Compound, Symmetry, Case, Method, Remark, Result, lab value
Cd3HgSe4, Pm, "P substituting for Se (site 3 of 4), 6.25% P", HSE06, -, calculated widest DOS gap near the Fermi level EF 0.977 eV; calculated E_LUMO − E_HOMO 0.000 eV, -
ordered In0.625Ga0.375N, Pm, "aluminum atom occupying an indium lattice site (site 3 of 5), substituted fraction x = 1/10", HSE06, -, calculated widest DOS gap near the Fermi level EF 1.505 eV; calculated E_LUMO − E_HOMO 1.505 eV, -
SnGa2O4, Ama2, "Cl substituting for O (site 1 of 3), 1 in 24", WC, -, calculated widest DOS gap near the Fermi level EF 2.543 eV; calculated E_LUMO − E_HOMO 0.000 eV, -
intermetallic CaPd6In6, C2/m, "neutral indium-site vacancy (14-fold site), 26-atom cell, chemical potentials of the pure elements", HSE06, doubtful: it includes the strain energy of another functional's geometry, formation energy E_f 1.86 eV, -
intermetallic Sc3RhNi2, P4/mmm, "(110) face, 8.9 Å thick film", r2SCAN, -, nearest-neighbor distance averaged over all atoms 2.614 angstrom; film thickness measured between the outermost atomic centers 6.873 angstrom; shortest nearest-neighbor distance 2.517 angstrom, -
intermetallic MgLa2, Cmcm, "(001) face, 8.6 Å thick film", r²SCAN+SOC, doubtful: it includes the strain energy of another functional's geometry, E_surf 0.82 J m⁻², -
Mg6PtGa2, P31m, "In substituting for Mg (13-fold site), 1 in 36", PBEsol, -, "lattice parameter along the a axis 7.745 angstrom; c-axis length 3.296 angstrom; ⟨dNN⟩ (dopant site, 13-fold coordination) 3.094 angstrom; relative variation of the volume per atom 0.460 %", -
intermetallic NiCu, -, "(001) film, thickness ≈ 12 Å, Ag substituted for the outermost Cu", LDA, -, workfunction 5.20 eV, -
Ga2Al8P4SbAs5, C2, -, r2SCAN, -, volume per atom 22.4 Å^3/atom, -
tetragonal strontium ferromolybdate, I4/m, "niobium atom occupying a molybdenum lattice site, substituted fraction x = 1/4", HSE06, doubtful: it includes the strain energy of another functional's geometry, ΔE_sub -3.26 eV, -
BaGe2, Pnma, "Pb substituting for Ge (site 3 of 3), 1 in 32", HSE06, -, calculated widest DOS gap near the Fermi level EF 0.941 eV; calculated E_LUMO − E_HOMO 0.941 eV, "undoped BaGe2 (orthorhombic, Pnma): band gap 1.0 eV"
Ga4BP5, R3m, "(11-20) surface, 3.7 Å film", PBEsol, -, E_surf 0.59 J m⁻², -
ordered NbSnS3.5Se0.5, P3m1, "bismuth atom occupying a niobium lattice site (next to 3 S and 3 Se), substituted fraction x = 1/6", r²SCAN+D3(BJ), -, ΔE_sub 2.98 eV, -
Rb4TlF5 (rubidium thallium fluoride), I4, "neutral fluorine-site vacancy (6-fold site), 40-atom cell, chemical potentials of the pure elements", PBEsol, -, formation energy E_f 5.52 eV, -
HfZr4Zn5, P4/mmm, "(110) surface, 9.3 Å film", HSE06, doubtful: it includes the strain energy of another functional's geometry, E_surf 1.90 J m⁻², -
intermetallic Au2Sn3, P6_3/mmc, "neutral tin-site vacancy (4-fold site), 40 atoms per supercell", r2SCAN, -, density of states within about 0.4 eV of the Fermi energy 0.392 states/eV per atom, -